rock-salt InN(001) slab [Fm-3m], 13.9 Å film / DFT-r2SCAN / ionisation energy: 4.31 eV